Computed values

We ran r²SCAN+rVV10 on PtAu2F8 (space group P-1) and found that its calculated minimum direct band gap is 0.30 eV and its calculated energy gap including spin-orbit interaction is 0.25 eV.

We ran r²SCAN on BaIn3Sn (space group Cmcm) and found that its calculated electronic band gap is 0.0 eV.